DFT results

Compound	Functional	Remark	ΔEST (singlet minus triplet) [kJ mol⁻¹]
gaseous Ni(EtCp)(HCOO)	ωB97M-V//ωB97X-D3(BJ)	the singlet is spin-contaminated, so the true gap may be twice this	27.7
gaseous RuHCl5	ωB97M-V//ωB97X-D3(BJ)	the singlet is spin-contaminated, so the true gap may be twice this; spin-contaminated; a species has a lower, rearranged form	61.7